Calculated properties

La2ScTiO6 in P21/c | MACE-MPA-0 (machine-learned potential) | incompressibility 152 GPa